Calculated properties

## La0.5Y0.5ScO3/NaTaO3 on La0.5Y0.5ScO3(001)
a dielectric-dependent hybrid + SOC results
remark: this method failed a lab check: barrier for electrons
CBO (second layer − the first layer): -2.386 eV

## delafossite PtCoO2(0001) on CdI2-type PdTe2(0001)
r2SCAN+rVV10 results
work of separation W_sep: 3.40 J m⁻²
shortest distance across the interface: 2.52 angstrom
work function of the film minus that of the substrate: 0.79 eV

## CuAu(101)/Ta2C(01−11)
r2SCAN+rVV10 results
work of separation W_sep: 2.99 J m⁻²
W_adh (upper limit 2 × metal surface energy): 2.81 J m⁻²
wetting angle: 0 deg
equilibrium interfacial distance d_0: 2.10 angstrom

## Hf2Cu/β-Ga2O3(001) interface
r2SCAN with HSE06 band edges results
remark: this method failed its lab check
n-type Schottky barrier height: 0.02 eV
p-type Schottky barrier height: 4.16 eV